Crystal & Symmetry & Theory & Average interband dielectric loss factor ε″ over the 800–2500 nm band \\
\hline
Ru4AgGa5 & P4/mmm & r2SCAN & 21 \\